Computed values

We ran r2SCAN+rVV10, for the best-conducting or the mean polarisation on Lu2OsCF2 in Immm, #71 and found that its photon energy at which transitions between bands give an ε2 of 1 for the best-conducting or the mean polarisation is 1.72 eV and its energy of the lowest plasmon for the best-conducting or the mean polarisation is 1.75 eV.